First-principles data

## LaCo3CuC (P6/mmm)
r²SCAN results
distance between the nearest cobalt and carbon atoms: 1.96 Å
distance between the nearest cobalt and copper atoms: 2.53 Å
distance between the nearest lanthanum and cobalt atoms: 2.86 Å
distance between the nearest lanthanum and copper atoms: 2.96 Å

## Ca3Mg3In2 (P-62m)
r²SCAN results
principal component of the electric field gradient at the calcium site: 2.17 ×10²¹ V/m²
EFG asymmetry parameter η at the Ca site: 0.53
Ca quadrupolar coupling magnitude: 2.14 MHz
highest NQR transition frequency for Ca: 0.445 MHz
principal component of the electric field gradient at the magnesium site: 1.65 ×10²¹ V/m²
EFG asymmetry parameter η at the Mg site: 0.26